HSE06 hybrid DFT predicts that Ga4AlAsSb4 (space group Imm2) has an a-axis lattice constant of 4.286 Å, a length of lattice vector b of 4.288 Å and a cell parameter along the c axis of 30.23 Å.